Bi₂GeTe₄ (0001) [R3̄m]/silicon (111) [Fd3̄m] interface, lattice match 3 by r2SCAN+rVV10 -> shortest distance across the interface 2.61 Å
orthorhombic Co₃FeGe [Cmcm] by r²SCAN -> density 8.85 g/cm^3, formation energy ΔE_cp relative to the most competing phases 37 meV/atom, atomization energy per atom 4.67 eV per atom, DOS at E_F 0.52 per eV per atom
LaPt₂ (100) [Fd3̄m]/iron (100) [Im3̄m] interface by r2SCAN+rVV10 -> work of separation (WoS) 3.50 J/m², shortest distance across the interface 2.57 Å, contact potential difference 0.193 eV
Cmcm SnSe(010) on P42/mnm SnO2(100), fit 2 by r2SCAN+rVV10 with HSE06 band edges -> valence-band edge of the film above that of the substrate 3.50 eV, conduction-band edge of the film above that of the substrate 1.14 eV
HfRu (110) [Pm3̄m]/ZrRu (110) [Pm3̄m] interface, lattice match 2 by r2SCAN+rVV10 -> work of separation (WoS) 4.38 J/m², shortest distance across the interface 2.79 Å, contact potential difference 0.157 eV
gallium (010) on an yttrium orthovanadate (100) substrate by r2SCAN+rVV10 with HSE06 band edges -> Schottky barrier height for electrons 0.335 eV
GaAs/In0.8125Ga0.1875As0.0625P0.9375 on GaAs(001) by HSE06 + spin-orbit coupling -> conduction-band edge of the second layer above that of the first layer -0.102 eV, valence-band edge of the first layer above that of the second layer 0.294 eV, theoretical E_g(first layer) 1.30 eV, theoretical E_g(second layer) 1.50 eV
holmium arsenide (100) [Fm3̄m]/copper (110) [Fm3̄m] interface, lattice match 4 by r2SCAN+rVV10 -> work of separation (WoS) 1.82 J/m², shortest distance across the interface 2.31 Å, contact potential difference -0.571 eV
gold (110) [Fm3̄m] on a Ba₂ZnAs₂ (010) [Ibam] substrate by r2SCAN+rVV10 with HSE06 band edges (remark: this method failed a lab check: a barrier's change between two metals on one substrate) -> Schottky barrier height for electrons 0.736 eV, Schottky barrier height for holes 0.381 eV
titanium disilicide (001) [Fddd] on an indium phosphide (110) [F4̄3m] substrate by r2SCAN+rVV10 with HSE06 band edges (remark: this method failed a lab check: a barrier's change between two metals on one substrate) -> Schottky barrier height for electrons 0.603 eV, Schottky barrier height for holes 0.779 eV
zinc indium selenide (100) [I4̄]/Cu₂ZnSiTe₄ (001) [I4̄2m] interface by r2SCAN+rVV10 -> work of separation (WoS) 0.382 J/m², shortest distance across the interface 2.42 Å, interface dipole potential step ΔV 0.142 eV
P63/mmc Ti(0001) on P-3m1 Ba5Ta4O15(0001) by r2SCAN+rVV10 with HSE06 band edges (remark: this method failed a lab check: a barrier's change between two metals on one substrate) -> Schottky barrier height for electrons 0.421 eV, Schottky barrier height for holes 3.93 eV
monolayer PtS2 on Cd(10-10) by r2SCAN+rVV10 -> vacuum level with the sheet relative to that without it 0.819 eV
I41/amd Sn(101) on P63/mcm Ti5Si3(10-10) by r2SCAN+rVV10 -> work of separation (WoS) 2.93 J/m², shortest distance across the interface 2.66 Å, contact potential difference 0.660 eV
chromium (110) on a rutile-type titanium dioxide (101) substrate by r2SCAN+rVV10 with HSE06 band edges -> Schottky barrier height for electrons 0.357 eV
trititanium aluminide (202̄1) [P6₃/mmc]/iron diarsenide (010) [Pnnm] interface by r2SCAN+rVV10 (remark: this method failed a lab check: work of separation) -> work of separation (WoS) 3.38 J/m²